Calculated properties

| compound | symmetry | case | method | remark | result |
|---|---|---|---|---|---|
| ordered Sc0.4In0.2Al0.4N | #166 | biaxially strained by -2.4% in the (0001) plane | PBEsol | - | elastic strain energy 20.88 meV/atom; average in-plane stress (tensile positive) -13.83 GPa |
| CuAl2-type Ta2Ni | - | biaxially strained by +1.5% in the (001) plane | EAM (force field) | - | elastic strain energy 5.809 meV/atom; average in-plane stress (tensile positive) 4.078 GPa |
| tetragonal BaO2 | I4/mmm | +1.5% uniaxial strain along [110], other dimensions held | r2SCAN+D4 | - | elastic strain energy 1.312 meV/atom; applied uniaxial stress (σ > 0 for tension) 2.203 GPa |
| zinc tin phosphide (ZnSnP2) | #115 | +2% (001) biaxial strain, out-of-plane dimension fixed | vdW-DF3-opt1 | - | elastic strain energy 8.756 meV/atom; average in-plane stress (tensile positive) 3.013 GPa |
| Ag2HgBr2I2 | #1 | +1.5% (010) biaxial strain, out-of-plane dimension fixed | GFN1-xTB (tight binding) | - | elastic strain energy 1.335 meV/atom; average in-plane stress (tensile positive) 0.376 GPa |
| L12 Pt3Ni | #221 | +4.5% shear, axes [110] and [001] | MACE-MPA-0 (machine-learned potential) | - | elastic strain energy 8.800 meV/atom; tangential stress 4.284 GPa |
| BiSbGeO5 | #8 | uniaxially strained by +2.4% along [001] | r²SCAN | - | elastic strain energy 2.999 meV/atom; applied uniaxial stress (σ > 0 for tension) 2.658 GPa |
| ordered In0.5Al0.5P | #115 | biaxially strained by +2% in the (001) plane | GFN1-xTB (tight binding) | - | elastic strain energy 4.821 meV/atom; average in-plane stress (tensile positive) 1.600 GPa |
| beta-GaS | - | uniaxially strained by +1.5% along [0001] | rev-vdW-DF2 | - | elastic strain energy 0.289 meV/atom; applied uniaxial stress (σ > 0 for tension) 0.447 GPa |
| half-Heusler TiPtGe | F-43m | +2% uniaxial strain along [001] | LDA | - | elastic strain energy 2.416 meV/atom; applied uniaxial stress (σ > 0 for tension) 2.285 GPa |
| intermetallic Sc6CuAuIn4 | #139 | biaxially strained by -1.5% in the (001) plane | MACE-MPA-0 (machine-learned potential) | - | elastic strain energy 1.633 meV/atom; average in-plane stress (tensile positive) -0.850 GPa |
| InGa2AlAs4 | Pmm2 | +1.6% biaxial strain in the (001) plane | r²SCAN | - | elastic strain energy 4.071 meV/atom; average in-plane stress (tensile positive) 1.657 GPa |
| magnesium lead selenide (MgPb2Se3) | #164 | biaxially strained by +2.4% in the (0001) plane | LDA | - | elastic strain energy 7.999 meV/atom; average in-plane stress (tensile positive) 2.082 GPa |
| CdSnSiO5 | #15 | uniaxially strained by -2.4% along [001] | r2SCAN+SOC | - | elastic strain energy 4.203 meV/atom; applied uniaxial stress (σ > 0 for tension) -4.665 GPa |
| ZrSiO4 | #141 | biaxially strained by +4.5% in the (110) plane | SevenNet-l3i5 (machine-learned potential) | - | elastic strain energy 39.74 meV/atom; average in-plane stress (tensile positive) 12.34 GPa |
| CdSiN2 | #122 | biaxially strained by -2.25% in the (001) plane | vdW-DF2 | - | elastic strain energy 8.730 meV/atom; average in-plane stress (tensile positive) -4.936 GPa |
| In2AlBN4 | #82 | uniaxially strained by -1% along [110] | r²SCAN | - | elastic strain energy 1.015 meV/atom; applied uniaxial stress (σ > 0 for tension) -2.748 GPa |
| intermetallic FePtNi | #107 | +2.4% (110) biaxial strain, out-of-plane dimension fixed | PET-OMat-S (machine-learned potential) | - | elastic strain energy 18.05 meV/atom; average in-plane stress (tensile positive) 8.844 GPa |
| wurtzite AlAs | - | under uniaxial strain of -3.6% in the [0001] direction, other dimensions fixed | PBEsol | - | elastic strain energy 14.27 meV/atom; applied uniaxial stress (σ > 0 for tension) -5.599 GPa |
| magnesium zinc oxide (Mg2ZnO3) | #187 | +2% (0001) biaxial strain, out-of-plane dimension fixed | r²SCAN | - | elastic strain energy 8.448 meV/atom; average in-plane stress (tensile positive) 5.999 GPa |
| SrO2 | Immm | -1% uniaxial strain along [100] | LDA | - | elastic strain energy 0.411 meV/atom; applied uniaxial stress (σ > 0 for tension) -0.893 GPa |
| chalcopyrite AgGaS2 | - | biaxially strained by +3% in the (110) plane | PET-OMat-S (machine-learned potential) | - | elastic strain energy 12.36 meV/atom; average in-plane stress (tensile positive) 2.897 GPa |
| CuSiO3 | Pmma | +1% biaxial strain in the (001) plane | SevenNet-0+D3(BJ) (machine-learned potential) | not the ground state | elastic strain energy 1.007 meV/atom; average in-plane stress (tensile positive) 1.415 GPa |
| InGa3As4 | Pmm2 | +1% biaxial strain in the (010) plane, other dimensions held | r2SCAN+D4 | - | elastic strain energy 2.495 meV/atom; average in-plane stress (tensile positive) 1.638 GPa |
| Zr3S2Se4 | #146 | uniaxially strained by +1% along [0001] | GFN1-xTB (tight binding) | doubtful: it relaxed to a cell whose proportions differ from the given one's by over 8% | elastic strain energy 0.321 meV/atom; applied uniaxial stress (σ > 0 for tension) 0.444 GPa |
| zirconium sulfide (ZrS2) | #186 | biaxially strained by -3% in the (0001) plane | BEEF-vdW | - | elastic strain energy 21.43 meV/atom; average in-plane stress (tensile positive) -4.744 GPa |
| Cs2WO2S2 | C2/c | -2.25% biaxial strain in the (001) plane, other dimensions held | PBEsol | - | elastic strain energy 3.802 meV/atom; average in-plane stress (tensile positive) -1.028 GPa |
| magnesium oxide (MgO) | #136 | uniaxially strained by -1% along [110] | rigid-ion Morse (force field) | - | elastic strain energy 0.314 meV/atom; applied uniaxial stress (σ > 0 for tension) -0.783 GPa |
| sodium nickel zinc oxide (Na2NiZnO4) | #10 | under uniaxial strain of +2.4% in the [100] direction, other dimensions fixed | PET-MAD-S 1.6 (machine-learned potential) | - | elastic strain energy 3.882 meV/atom; applied uniaxial stress (σ > 0 for tension) 5.005 GPa |
| ordered Mg0.5Zn0.5S0.75Te0.25 | #160 | +1.5% (0001) biaxial strain, out-of-plane dimension fixed | r²SCAN | - | elastic strain energy 4.266 meV/atom; average in-plane stress (tensile positive) 1.878 GPa |
| ordered Cd0.25Zn0.25Hg0.5S0.25Te0.75 | #38 | -2.4% (001) biaxial strain, out-of-plane dimension fixed | PBEsol | - | elastic strain energy 11.75 meV/atom; average in-plane stress (tensile positive) -2.736 GPa |
| 2H-SnS2 | - | +1.5% shear, axes [1-100] and [0001] | r2SCAN+D3(BJ) | - | elastic strain energy 0.150 meV/atom; tangential stress 0.132 GPa |